Calculated properties

With ωB97M-V//ωB97X-D3(BJ), we obtain for loss of neutral NH2 from CrO2(NH2)2⁻ to form CrO2(NH2)⁻ in the gas phase (remark: not checked against measurements; unsure, as CCSD(T) disagrees; the double hybrid and the other functionals disagree) a D(0 K) of 2.48 eV.
With ωB97M-V//ωB97X-D3(BJ), we obtain for the dissociation of gas-phase SeHI⁺ into SeH⁺ and I (remark: not checked against measurements) a D(0 K) of 2.44 eV.
With ωB97M-V//ωB97X-D3(BJ), we obtain for As(OH)⁺ formation via neutral loss of OH from As(OH)2⁺ in the gas phase (remark: not checked against measurements) a D(0 K) of 4.40 eV.
Calculations on the gas-phase dissociation SeCl(OMe)⁺ → SeCl + OCH3⁺ (rearranged) with ωB97M-V//ωB97X-D3(BJ) (remark: not checked against measurements) yield a D(0 K) of 0.74 eV.
With ωB97M-V//ωB97X-D3(BJ), we obtain for the dissociation of gas-phase TiClBr⁺ into TiCl⁺ and Br (remark: not checked against measurements) a D(0 K) of 3.08 eV.
With ωB97M-V//ωB97X-D3(BJ), we obtain for the gas-phase dissociation In(OAc)3⁺ (rearranged) → In(OAc)2⁺ + OAc (remark: not checked against measurements) a D(0 K) of 1.48 eV.
Calculations on the gas-phase dissociation IrCp(CO)(NMe3)⁻ (in loosely held pieces) → IrCp(NMe3)⁻ (rearranged) + CO with ωB97M-V//ωB97X-D3(BJ) (remark: not checked against measurements) yield a D(0 K) of 2.71 eV.
Calculations on RuBr(CO)2⁺ formation via neutral loss of CO from RuBr(CO)3⁺ in the gas phase with ωB97M-V//ωB97X-D3(BJ) (remark: not checked against measurements) yield a D(0 K) of 1.77 eV.
With ωB97M-V//ωB97X-D3(BJ), we obtain for the dissociation of BH2Br⁻ into BHBr and H⁻ in the gas phase (remark: not checked against measurements) a D(0 K) of 3.94 eV.
Calculations on bond cleavage in gaseous WF3Cl3⁻ yielding WF2Cl3⁻ and a neutral F atom with ωB97M-V//ωB97X-D3(BJ) (remark: not checked against measurements) yield a D(0 K) of 4.89 eV.
Calculations on the gas-phase dissociation Ta(NtBu)(NMe2)2⁺ → Ta(NtBu)(NMe2)⁺ + NMe2 with ωB97M-V//ωB97X-D3(BJ) (remark: not checked against measurements) yield a D(0 K) of 4.10 eV.
With ωB97M-V//ωB97X-D3(BJ), we obtain for the gas-phase dissociation RuF3Cl⁺ → RuF3 + Cl⁺ (remark: not checked against measurements; a ground state's spin is unsure) a D(0 K) of 4.37 eV.
Calculations on the gas-phase dissociation EtCOOH⁺ → C2H5⁺ + HOCO (parent molecule: propionic acid) with ωB97M-V//ωB97X-D3(BJ) (remark: not checked against measurements) yield a D(0 K) of 1.78 eV.
With ωB97M-V//ωB97X-D3(BJ), we obtain for the gas-phase dissociation SiMe2F(NHSiMe3)⁺ → SiMe2F⁺ + NHSiMe3 (remark: not checked against measurements) a D(0 K) of 3.23 eV.
With ωB97M-V//ωB97X-D3(BJ), we obtain for the gas-phase dissociation CoEt(CO)3⁻ (rearranged) → CoEt(CO)2⁻ (rearranged) + CO (remark: not checked against measurements; the double hybrid and the other functionals disagree; spin-contaminated) a D(0 K) of 1.25 eV.
Calculations on the gas-phase dissociation SnHF2⁻ → SnHF⁻ + F with ωB97M-V//ωB97X-D3(BJ) (remark: not checked against measurements) yield a D(0 K) of 5.36 eV.